First-principles data

[HISS] substitutional Cl on the O site in amorphous In-Zn-O (In:Zn = 1:2), at an O position whose bonds measured 2.02 and 2.04 Å to Zn and 2.09 and 2.16 Å to In before the defect was created (remark: a learned potential made the glass; not checked against measurements; one site in one model): (+1/-1) thermodynamic transition level below the conduction band edge = -0.97 eV
[r²SCAN+rVV10//rev-vdW-DF2] CH₃CH₂CHC adsorbed on IrAl(110) exposing both Al and Ir atoms (remark: the same calculation in rev-vdW-DF2 missed its lab check): formation energy w.r.t. CH₄(g) + H₂(g) = 3.60 eV
[rev-vdW-DF2 with HSE06 band edges] zinc blende GeSi (F4̄3m), Ag dopant on a Ge site, chemical potentials referenced to the elemental phases (remark: not checked against measurements): energy of defect formation with the Fermi level at the gap centre = 2.26 eV, favoured charge state with the Fermi energy at the middle of the band gap = 0.00 e
[HSE06 on r²SCAN geometries] amorphous In-Ga-Zn oxide (In:Ga:Zn = 2:1:1), O atom (bonded to 1 In and 2 Ga; 3.60 Å from the defect) at interstitial H (charge +1; as a hydroxyl; nearest metals Ga at 2.5 Å, In at 2.7 Å, In at 3.0 Å, In at 3.3 Å and Zn at 3.5 Å) (remark: such values missed their lab check; a learned potential made the glass): C_Q (e²qQ/h) of ¹⁷O = 5.29 MHz
[scalar-relativistic r²SCAN] pair of neutral Ar and Ru atoms in vacuum, lowest-energy spin-unrestricted solution found: ⟨S²⟩ value at R = 0.6 Å = 0.00, ⟨S²⟩ value at R = 0.7 Å = 0.00, ⟨S²⟩ value at R = 0.8 Å = 0.00, ⟨S²⟩ value at R = 0.9 Å = 0.00, ⟨S²⟩ value at R = 1 Å = 2.01, ⟨S²⟩ value at R = 1.1 Å = 2.01
[DD-PBE0] amorphous InGaZnO4 (remark: a learned potential made the glass): ε∞ = 3.62
[ωB97X-D3(BJ)] gaseous BCl2(OiPr)⁻, doublet, anion of: dichloro(isopropoxy)borane (remark: the ion is at best metastable): zero-point energy correction = 2.830 eV
[PBEsol + dilute-defect thermodynamics] rhodium aluminide (RhAl) (Pm3̄m), Rh self-interstitial, Rh-Rh split interstitial at an Rh site, axis close to ⟨101⟩ (remark: not checked against measurements): effective defect formation energy E_f,eff from the local Arrhenius slope of concentration at 300 °C, stoichiometric compound = 7.17 eV, effective formation energy at 300 °C with 0.2 at.% excess Al = 8.10 eV, effective formation energy at 300 °C with 0.2 at.% excess Rh = 6.21 eV
[HSE06-D3(BJ)//r²SCAN+rVV10] amorphous SiO₂ with 4.1×10¹⁴ OH/cm², reaction O-H* + Ru(EtCp)2 → O-Ru(EtCp)* + EtCpH (Ru(EtCp)2 = bis(ethylcyclopentadienyl)ruthenium) at a full inhibitor layer of (diethylamino)trimethylsilane (bound by SiMe3(NEt2) + H* → SiC3H9* + C4H11N; 2.8 per nm²), surface cell area 1.45 nm² (remark: not checked against measurements; from a constrained structure, not a true saddle; one patch of a glass that a learned potential made; the slab has a lower form): ETS relative to the separated reactants = 5.22 eV, ΔE‡ (from the adsorbed state) = 5.87 eV
[PBEsol on HSE06 geometries] diamond cubic silicon, defect pair of Zn on a lattice site and Zn on a lattice site, charge -1, spin 1/2, about C2h symmetry, nucleus: Si with 3 Si at 2.33 to 2.36 Å and 1 Zn at 2.38 Å, with the most spin, mean of 4 alike (remark: probably depends on the cell's size; the isotropic part lacks core polarization): isotropic ²⁹Si hyperfine parameter A_iso = -27.9 MHz, anisotropic ²⁹Si hyperfine constant b (A∥ = a + 2b) = -9.78 MHz
[B2GP-PLYP-D3(BJ)//ωB97X-D3(BJ)] dissociative electron capture by gaseous InHCl₂ to give InCl₂ + H⁻ (remark: not checked against measurements): thermochemical threshold at 0 K = 2.23 eV
[PBEsol ΔSCF on r²SCAN+rVV10 geometries] a-HfO₂ with OH coverage of 6.7 nm⁻², O atom (bonded to H and O, and to Hf of the surface; donating an H bond to O) of intact adsorbed H2O2, θ = 0.84 nm⁻² (remark: not checked against measurements; one small patch, and a learned potential made the glass; less sure, as electrons probably drifted into a level that the hole pulls down): O 1s core-electron binding energy shift (ΔCEBE) from the O with bonded neighbours H and O in H₂O₂ vapour = -2.74 eV